First-principles data

Formula  Space group  Method  Volume [Å³/atom]
sodium neptunium vanadium sulfide (Na₂Np₂VS₆)  C2/m  r2SCAN  23.5
RbH₂SI  Pmma  r²SCAN+rVV10  30.8
V₂O₃F₂  P1̄  r²SCAN+U  10.7
chromium iron phosphide (Cr₃FeP₄)  Pm  r2SCAN  13.1
intermetallic Zr₅Ga₂Al  I4/mcm  r2SCAN  20.7
intermetallic Co₆Ni₈Pt  R3̄  r2SCAN  11.0
protactinium ruthenium phosphide (PaRuP)  P6̄m2  r2SCAN  18.0
Hg3PuO2F6  Cmmm  r²SCAN+rVV10  15.2
CaZnO2  P3121  r2SCAN  13.7
intermetallic Cu₅Au₃Zn₃  Cm  r2SCAN  14.2
cadmium iron chloride (CdFeCl₄)  I4̄  r²SCAN+U+rVV10  26.8
Mg2TeSe  R-3m  r2SCAN  23.4
intermetallic BaSrPtAg  Amm2  r2SCAN  30.4
intermetallic Cr₂Rh₅  C2/c  r2SCAN  13.6
NpBrClF  R3m  r²SCAN+rVV10  24.5
cesium plutonium chloride (CsPu₂Cl₇)  Cmmm  r²SCAN+rVV10  32.6
Y8GeP3Te3  R-3m  r²SCAN+rVV10  27.0
rubidium ruthenium oxide (Rb₄RuO₅)  C2  r2SCAN  20.4
intermetallic Y₃Rh₈Cu  R3m  r2SCAN  17.0
intermetallic Zr₃TiZn₈  P3m1  r2SCAN  16.1
TiCoZn2  P21/m  r2SCAN  13.5
Rb₂Na₂P₂Se₆  C2/m  r²SCAN+rVV10  29.9
Zr3Fe4Sn4  Pnma  r2SCAN  18.1
SrFePuO6  P-31c  r²SCAN+U  14.7